First-principles data

non-crystalline SiO₂ with 4.1 surface OH groups per square nanometer, reaction O-H* + LaCp3 → O-La(C5H5)2* + CpH (LaCp3 = tris(cyclopentadienyl)lanthanum) at a full inhibitor layer of (dimethylamino)trimethylsilane (bound by SiMe3(NMe2) + H* → SiC3H9* + C2H7N; 2.8 per nm²), less one molecule per cell,, supercell area 1.45 nm², p_gas = 10 Pa / transition-state theory on rev-vdW-DF2//r2SCAN+rVV10 (remark: not checked against measurements; one patch of a glass that a learned potential made; the slab has a lower form; with estimated vibrations) / Arrhenius activation energy of the surface reaction starting from the adsorbed state at 250 °C 0.59 eV / base-10 logarithm of the unimolecular rate constant from the adsorbed state in s⁻¹ at 250 °C 5.8 / log10(k_rev/s⁻¹) at 250 °C 8.5 / log10 of the reaction probability at 250 °C -4.8
clean (100)-oriented TiN surface, Mo(CO)6 adsorbed on a full inhibitor layer of butanoic acid (bound by nPrCOOH → C4H7O2* + ½ H2; 5.6 per nm²), slab cell with a surface area of 1.78 nm² / transition-state theory on r2SCAN+rVV10 (remark: not checked against measurements; with estimated vibrations) / Arrhenius E_des for intact molecular desorption at 250 °C 0.36 eV / log10 A (s⁻¹), molecular desorption, 250 °C 16.4 / log10(k_des/s⁻¹) for molecular desorption at 150 °C 12.0 / log10(k_des/s⁻¹) for molecular desorption at 250 °C 12.9
O-precovered Ru(0001) (θ = 0.25 ML, hcp hollows, 2×2 structure), tricarbonyl(trimethylenemethane)ruthenium adsorbed on a full inhibitor layer of aniline (bound by aniline → C6H6N* + ½ H2; 4.0 per nm²), less one molecule per cell,, slab cell with a surface area of 1.76 nm² / r2SCAN+rVV10 / d_min(C_molecule–O_surface) 2.86 angstrom / precursor Ru height above the top non-hydrogen atom of the undisturbed layer 0.0 angstrom / q_Bader of the adsorbed molecule -0.04 e
Si₀.₅Ge₀.₅(100)-2×1 surface with one hydrogen atom bonded to each end of every dimer, reaction Si-H* + HfCp(NMe2)3 → Si-NMe2* + HfH(C5H5)(NMe2)2 (HfCp(NMe2)3 = (cyclopentadienyl)tris(dimethylamido)hafnium), slab cell with a surface area of 1.22 nm² / r2SCAN+rVV10 (remark: this method missed its lab check on barriers; one random arrangement of the alloy) / transition-state energy relative to the adsorbed state 0.91 eV / apparent activation energy relative to the separated reactants 0.23 eV
Cu2O(100) with 5.6 bridging OH per nm² (a model of copper's native oxide), carrying the product of O-H* + Ru(EtCp)(dmpd) → O-Ru(EtCp)* + Hdmpd, H2 adsorbed, slab cell with a surface area of 1.43 nm² / r2SCAN+rVV10 (remark: not checked against measurements; the precursor's own reaction is doubtful) / molecular ΔE_ads (negative for binding) -0.09 eV
amorphous HfO2 with 6.7 OH per nm², carrying the product of Mo(cht)(CO)3 → Mo(cht)(CO)2* + CO, reaction Mo(cht)(CO)2* + H2 → MoH(CO)2(cht·H)*, 1.19 nm² cell / r2SCAN+rVV10 (remark: not checked against measurements; a barrierless path may exist; a lower path may exist; one patch of a glass that a learned potential made; the precursor's own reaction is doubtful; the reference surface relaxed to a lower form; the saddle may be that of another motion; the surface rearranged as it relaxed) / transition-state energy relative to the adsorbed state 1.71 eV / apparent activation energy relative to the separated reactants 1.60 eV
amorphous Si₂N₂O substrate exposing 1.7 NH₂, 3.4 OH and 3.4 NH sites per square nanometer, reaction O-H* + Ru(EtCp)2 → O-Ru(EtCp)* + EtCpH (Ru(EtCp)2 = bis(ethylcyclopentadienyl)ruthenium) at a full inhibitor layer of (dimethylamino)trimethylsilane (bound by SiMe3(NMe2) + H* → SiC3H9* + C2H7N; 2.5 per nm²), less one molecule per cell,, supercell area 1.18 nm², p_gas = 10 Pa / transition-state theory on HSE06-D3(BJ)//r2SCAN+rVV10 (remark: not checked against measurements; its edge-sharing tetrahedra may be unusually reactive; one patch of a glass that a learned potential made; the slab has a lower form; with estimated vibrations) / Arrhenius activation energy of the surface reaction starting from the adsorbed state at 250 °C 2.89 eV / base-10 logarithm of the unimolecular rate constant from the adsorbed state in s⁻¹ at 250 °C -15.0 / log10(k_rev/s⁻¹) at 250 °C 8.5 / log10 of the reaction probability at 250 °C -26.6
β-Si3N4(0001) with 6.0 OH and 6.0 NH per nm², carrying the product of O-H* + Ru(dmpd)2 → O-Ru(dmpd)* + Hdmpd, reaction Ru(dmpd)* + H2 → RuH(dmpd)* + H* (with that H on an atom that held the fragment), 1.50 nm² cell / ωB97M-V//r2SCAN+rVV10 (remark: not checked against measurements; the precursor's own reaction is doubtful; the slab has a lower form) / transition-state energy relative to the adsorbed state 0.84 eV / apparent activation energy relative to the separated reactants 0.58 eV / E(adsorbed products) − E(separated reactants) 0.02 eV
amorphous WO₃ slab with a surface OH density of 4.1 per nm², modeling the native oxide on tungsten, reaction O-H* + Mo(NMe2)4 → O-Mo(NMe2)3* + HNMe2 (Mo(NMe2)4 = tetrakis(dimethylamido)molybdenum), slab cell with a surface area of 1.46 nm² / r2SCAN+rVV10 (remark: one patch of a glass that a learned potential made) / H–N separation at the saddle point for the bond that forms 1.51 angstrom / Mo–O separation at the saddle point for the bond that forms 2.12 angstrom / O–H separation at the saddle point for the bond that breaks 1.06 angstrom / Mo–N separation at the saddle point for the bond that breaks 2.05 angstrom / lower limit of the transition-state imaginary frequency 164 cm-1 / ZPE contribution to the energy of the transition state measured from the separated reactants 0.05 eV
bare Co(0001), MoCl5 adsorbed on a full inhibitor layer of ethanol (bound by EtOH → C2H5O* + ½ H2; 5.4 per nm²), less one molecule per cell,, 1.47 nm² cell, gas at 10 Pa / transition-state theory on rev-vdW-DF2//r2SCAN+rVV10 (remark: not checked against measurements; the reference layer relaxed to a lower form; with estimated vibrations) / log10 θeq of the intact molecule at 400 °C, neglecting reactions 0.0
Ru(0001) covered by a full monolayer of H in fcc hollows, compared with amorphous SiO₂ at 4.1 OH nm⁻², initial uptake of bis(cyclopentadienyl)ruthenium with no inhibitor, precursor gas at 10 Pa / transition-state theory on r2SCAN+rVV10 (no better than guessing on published processes) (remark: this method missed its lab check on sticking probabilities; first steps on ideal surfaces, not a film's selectivity; one patch of a glass that a learned potential made; the slab has a lower form; this approach missed its lab check on selectivity; uptake on H-covered Ru may be too high) / log₁₀ of the ratio of uptake rates, H-covered Ru to SiO₂, at 150 °C 5.6 / log₁₀ of the ratio of uptake rates, H-covered Ru to SiO₂, at 250 °C 3.7 / log₁₀ of the ratio of uptake rates, H-covered Ru to SiO₂, at 350 °C 2.5
clean TiN(100) versus amorphous HfO₂ with a surface OH density of 6.7 per nm², initial uptake of (cyclopentadienyl)tris(dimethylamido)zirconium with no inhibitor, precursor gas at 10 Pa / transition-state theory on r2SCAN+rVV10 (no better than guessing on published processes) (remark: this method missed its lab check on sticking probabilities; first steps on ideal surfaces, not a film's selectivity; one patch of a glass that a learned potential made; this approach missed its lab check on selectivity; uptake on HfO2 may be too high; uptake on TiN(100) may be too high) / log10 of the uptake rate ratio, TiN(100) versus HfO₂, 150 °C 0.0 / log10 of the uptake rate ratio, TiN(100) versus HfO₂, 250 °C 0.0 / log10 of the uptake rate ratio, TiN(100) versus HfO₂, 350 °C -0.2